Calculated properties

triclinic C32H36Br2N4 (P-1)
functional: r2SCAN+rVV10
Br 4p orbital occupancy per atom: 5.0
centroid of the occupied Br 4p PDOS (E_VBM = 0): -3.16 eV

monoclinic Ca2PtCu (P2_1/m)
functional: r²SCAN
mean net atomic charge of Ca from Bader analysis: 1.35 e
mean net atomic charge of Pt from Bader analysis: -1.87 e
mean net atomic charge of Cu from Bader analysis: -0.84 e

rhombohedral Y4MgAgAl2 (R-3m)
functional: r²SCAN
mean net atomic charge of Y from Bader analysis: 1.39 e
mean net atomic charge of Mg from Bader analysis: 0.68 e
mean net atomic charge of Ag from Bader analysis: -1.57 e
mean net atomic charge of Al from Bader analysis: -2.33 e

D03 PrMg3
functional: r²SCAN
remark: metallic, and in good metals electrons carry most of the heat
Wiedemann–Franz electronic thermal conductivity at 300 K: 36 W/m-K
bulk-to-shear modulus ratio: 1.35
longitudinal wave velocity: 4.80 km/s
transverse acoustic velocity: 2.93 km/s
average speed of sound: 3.24 km/s
Debye characteristic temperature: 327 K
κ_min: 0.68 W/m-K

tetragonal Ba2Mg4In3Ga (P-4m2)
functional: r²SCAN
average volume per atom: 29 Å^3/atom

Y2ScN3 (P-3m1)
functional: r2SCAN shifted to the HSE06 gap
n∞: 2.92
high-frequency dielectric constant: 8.50
refractive index at 589 nm: 3.25
optical anisotropy Δn in the long-wavelength limit: 0.014
optical birefringence at 589 nm: 0.021
photon energy at which the direct absorption coefficient reaches 1 μm⁻¹: 1.65 eV

triclinic K2LiNp3S8 (P1)
functional: HSE
calculated band-gap energy: 1.5 eV

NiIrSb (P4/nmm)
functional: r²SCAN
Ni 3d orbital occupancy per atom: 9.0
Ni 3d-band center vs. EF (occupied states): -2.05 eV
Ir 5d orbital occupancy per atom: 8.3
Ir 5d-band center vs. EF (occupied states): -2.88 eV
Sb 5s orbital occupancy per atom: 1.5
Sb 5s-band center vs. EF (occupied states): -11.30 eV

rhombohedral BaPtAgIn (R3m)
functional: r²SCAN
average volume per atom: 27 Å^3/atom

cubic MgO2
functional: r²SCAN
bulk-to-shear modulus ratio: 1.52
longitudinal wave velocity: 8.99 km/s
transverse acoustic velocity: 5.32 km/s
average speed of sound: 5.89 km/s
Debye characteristic temperature: 831 K
κ_min: 2.4 W/m-K

La2CoPtC (P4/mmm)
functional: r²SCAN
ωp: 3.70 eV
root-mean-square Fermi velocity: 4.95 ×10⁵ m/s
ρλ: 18.9 ×10⁻¹⁶ Ω m²
plasma frequency along the direction where it is lowest: 3.40 eV
maximum Drude plasma frequency: 4.24 eV
resistivity scaling figure of merit ρλ for the best axis: 15.2 ×10⁻¹⁶ Ω m²

orthorhombic Y3GeSe2 (Immm)
functional: r²SCAN
ε″ (interband, 0.5 eV): 5.0
ε″ (interband, 0.75 eV): 1.2
ε″ (interband, 1 eV): 0.72
ε″ (interband, 1.25 eV): 2.5
ε″ (interband, 1.5 eV): 3.3
ε″ (interband, 2 eV): 7.2

orthorhombic Ti2AlSn3 (Amm2)
functional: r²SCAN
shortest Al–Sn distance: 2.81 Å
shortest Ti–Sn distance: 2.85 Å

tetragonal MnPdAu2 (P4/mmm)
functional: r²SCAN
average volume per atom: 16 Å^3/atom

Pd2Pt3Zn4 (P-3m1)
functional: r²SCAN
mean Bader basin volume V_Bader of Pd: 15.6 Å3
mean Bader basin volume V_Bader of Pt: 18.5 Å3
mean Bader basin volume V_Bader of Zn: 10.4 Å3

monoclinic Y6As2PSe3 (C2/m)
functional: r²SCAN
elastic constant C46: -9.3 GPa

cubic Ba4Au (Pm-3m)
functional: r²SCAN
real part of the relative permittivity at 633 nm: -8.6
imaginary part of the relative permittivity at 633 nm: 7.9

orthorhombic YFeB14 (Imma)
functional: r²SCAN
ωp: 1.72 eV
root-mean-square Fermi velocity: 3.24 ×10⁵ m/s
ρλ: 57.6 ×10⁻¹⁶ Ω m²
plasma frequency along the direction where it is lowest: 1.31 eV
maximum Drude plasma frequency: 2.18 eV
resistivity scaling figure of merit ρλ for the best axis: 35.6 ×10⁻¹⁶ Ω m²

orthorhombic BaYNi10 (Pmmm)
functional: r²SCAN
principal EFG component Vzz at the Ba site: 6.13 ×10²¹ V/m²
asymmetry parameter η of the Ba EFG tensor: 0.41
absolute value of eQV_zz/h at the barium nucleus: 35.0 MHz
highest Ba NQR frequency: 18.0 MHz
principal EFG component Vzz at the Y site: 6.52 ×10²¹ V/m²
asymmetry parameter η of the Y EFG tensor: 0.16

trigonal Cr3NiSb4 (P-3m1)
functional: r²SCAN
magnetic moment at the Ni site: 0.58 Bohr magnetons

hexagonal Nd(ClO4)3 (P6_3/m)
functional: HSE
remark: 4f levels left out
calculated minimum direct band gap: 7.08 eV

monoclinic Tl4MoF7 (C2/m)
functional: r2SCAN+U
principal EFG component Vzz at the Mo site: 6.94 ×10²¹ V/m²
asymmetry parameter η of the Mo EFG tensor: 0.80
absolute value of eQV_zz/h at the molybdenum nucleus: 3.69 MHz
highest Mo NQR frequency: 1.01 MHz

orthorhombic K2UOS3 (Immm)
functional: HSE
calculated minimum direct band gap: 1.68 eV
calculated electronic band gap Eg with SOC included: 1.33 eV
calculated minimum direct band gap with spin-orbit coupling: 1.33 eV

monoclinic Ba2CoF6 (C2/m)
functional: r2SCAN+U
principal EFG component Vzz at the Ba site: 5.62 ×10²¹ V/m²
asymmetry parameter η of the Ba EFG tensor: 0.69
absolute value of eQV_zz/h at the barium nucleus: 32.1 MHz
highest Ba NQR frequency: 17.3 MHz
principal EFG component Vzz at the Co site: 11.0 ×10²¹ V/m²
asymmetry parameter η of the Co EFG tensor: 0.01

orthorhombic La3Co3Zn (Cmcm)
functional: r²SCAN
principal EFG component Vzz at the Zn site: -6.65 ×10²¹ V/m²
asymmetry parameter η of the Zn EFG tensor: 0.42
absolute value of eQV_zz/h at the zinc nucleus: 19.6 MHz
highest Zn NQR frequency: 5.70 MHz

orthorhombic Ba4AuZn2 (Cmcm)
functional: r²SCAN
magnetization: 0.008 T
spin polarization ratio at the Fermi level: -3 %

orthorhombic CaGaSb (Cmcm)
functional: r2SCAN+rVV10
N(EF) with SOC: 0.09 per eV per atom

hexagonal BaYZn4 (P6/mmm)
functional: r²SCAN
mean net atomic charge of Ba from Bader analysis: 1.23 e
mean net atomic charge of Y from Bader analysis: 1.58 e
mean net atomic charge of Zn from Bader analysis: -0.70 e

monoclinic K2Na3P3O10 (C2/c)
functional: r²SCAN
hull distance: 0.0 meV atom⁻¹
cohesion energy: 4.87 eV/atom
crystal density: 2.62 g/cm³

monoclinic La6Ag2C (P2_1/c)
functional: r²SCAN
average volume per atom: 31 Å^3/atom

monoclinic K3NpO4(O2) (P2_1/c)
functional: HSE
calculated minimum direct band gap: 2.52 eV
calculated electronic band gap Eg with SOC included: 2.31 eV
calculated minimum direct band gap with spin-orbit coupling: 2.37 eV

Fe3Ru (P4/mmm)
functional: r²SCAN
ωp: 4.67 eV
root-mean-square Fermi velocity: 3.91 ×10⁵ m/s
ρλ: 10.2 ×10⁻¹⁶ Ω m²
plasma frequency along the direction where it is lowest: 4.29 eV
maximum Drude plasma frequency: 4.85 eV
resistivity scaling figure of merit ρλ for the best axis: 9.36 ×10⁻¹⁶ Ω m²